Formula, Symmetry, Method, Shear modulus [GPa], Young's modulus [GPa], Poisson ratio, Density [g/cm³], Hydrostatic bulk modulus [GPa], Universal anisotropy index, measured
La₂MgCrO₆, P1̄, r2SCAN+U, 74.4, 194, 0.30, 6.35, 165, 1.3, -
Ta₃W₄, I4/mmm, r2SCAN, 113, 297, 0.31, 18.2, 264, 0.03, -
LaCuSn, P6₃/mmc, r2SCAN, 43.3, 108, 0.25, 7.06, 68.5, 0.27, -
Pd₅AgAl₆, P2/m, r2SCAN, 53.9, 145, 0.35, 7.66, 160, 2.0, -
Cs₃Li₂GaMo₄O₁₆, I4̄2d, r2SCAN, 15.0, 37.0, 0.23, 4.11, 23.1, 0.18, -
ZnInGaTe₂S₂, P1, r2SCAN+rVV10, 21.0, 53.6, 0.27, 4.98, 38.3, 1.5, -
La2Au4GaAl3, P-4m2, r2SCAN, 39.8, 106, 0.33, 9.71, 103, 0.40, -
BaCa₂Te₃, P3̄m1, r2SCAN+rVV10, 23.3, 58.0, 0.25, 4.69, 38.1, 0.84, -
C2H6MgO6, P21/c, r2SCAN+rVV10, 14.5, 37.3, 0.29, 1.82, 28.3, 0.82, -
Mn₂Fe₂Ni₂GaAl, P4̄m2, r2SCAN, 80.9, 206, 0.27, 7.53, 153, 1.6, -
NiAs-type CoSb, -, r2SCAN, 75.5, 185, 0.23, 8.96, 113, 0.21, "density 8.8 g/cm³ (hexagonal, 298 K)"
Sc₂Ga₂Al₃, C2/m, r2SCAN, 61.7, 151, 0.22, 4.13, 90.6, 0.23, -